Formula & Space group & Method & Result \\
\hline
MgVO2 & Fd-3m & r2SCAN + spin-orbit coupling & local orbital moment on V for spin quantisation along the c axis -0.022 μ_B; orbital moment of V for a-axis magnetisation -0.023 μ_B \\
Ba2TiO3F & P4/nmm & r2SCAN+U & bandgap pressure coefficient αP -16.6 meV/GPa; computed band gap volume deformation potential 1.57 eV; computed direct band gap deformation potential ∂Eg,dir/∂ln V 1.55 eV; relative change in magnetic moment per unit volumetric strain, (dM/M)/(dV/V) 0.19; bulk modulus 94.1 GPa \\
Mg8Ni2Ir & C2/m & r2SCAN meta-GGA & λ_dip (reflectance) 550 nm; reflectivity at the dip 56 % \\
Er5Si4 & Pnma & r2SCAN meta-GGA & M_tot (excl. 4f) 1.07 μB per formula unit; magnetic polarization J with 4f moments omitted 0.062 T; spin polarization P at EF (%, excl. 4f moments) 19 \\
La2CuNiO6 & R-3 & r2SCAN+U & magnetic moment on the copper atom 0.80 μ_B; magnetic moment on the nickel atom -0.75 μ_B; magnetic moment on the oxygen atom 0.16 μ_B \\
Y11Mg9Pt4 & Cmmm & r2SCAN meta-GGA & dNN(Y–Pt) 2.84 Å; dNN(Mg–Pt) 3.08 Å; dNN(Y–Mg) 3.21 Å \\
CaAgGe2 & P2_1/m & r2SCAN meta-GGA & average Ca Bader charge 1.41 e; average Ag Bader charge -0.26 e; average Ge Bader charge -0.57 e \\
Ca3Pt8As & R3m & r2SCAN meta-GGA & average Ca Bader charge 1.44 e; average Pt Bader charge -0.55 e; average As Bader charge 0.10 e \\